DFT results

At the GGA-PBEsol level, the (11-20) surface of gray As [R-3m] (9.5 Å film) (remark: doubtful: it includes the strain energy of another functional's geometry) shows a surface energy of 0.73 J/m².